Simulation summary

1. Ti3TaC2N2 (space group R-3m): BLYP N(E) within ~0.2 eV of EF 0.372 states/eV per atom
2. InAl3As3P (space group Amm2), +4.5% shear strain between [100] and [001]: HSE06 calculated band gap 1.63 eV
3. InHOSe (space group P21/m, No. 11): MS2 effective mass of electrons 0.20 m_0
4. Ti5Si (space group R32, No. 155): v2-sregTM N(E) within ~0.2 eV of EF 0.892 states/eV per atom
5. GdSnO (space group P4/nmm, No. 129): MACE-MPA-0 (machine-learned potential) B0 74 GPa
6. Au4Mn2Li3 (space group C2/m, No. 12): HSE06 heat of formation -0.38 eV/atom
7. RhPt8 (space group I4/mmm, No. 139): PBEsol elastic stiffness c33 371.0 GPa, elastic stiffness c44 92.29 GPa, VRH Poisson's ratio 0.376, polycrystalline longitudinal sound velocity 4.369 km/s, polycrystalline shear wave velocity 1.948 km/s, Debye temperature (elastic) 266.2 K
8. V3Ta2Al (space group P4/mmm, No. 123): r²SCAN heat of formation -0.09 eV/atom
9. GaB3N4 (space group Imm2, No. 44): r2SCAN+D4 calculated band gap 1.94 eV
10. In4As3Sb (space group R3m): r²SCAN atomic volume 30.2 Å3/atom
11. BaAg2IrF8 (space group P2/m), +4.5% biaxial strain in the (100) plane, other dimensions held: SevenNet-0 (machine-learned potential) strain-induced change in total energy 17.97 meV per atom, mean in-plane stress σ∥ (positive = tensile) 3.466 GPa
12. CoAg (space group R-3m, No. 166), at 2 GPa: HSE06 magnetization M 1.02 Bohr magnetons per atom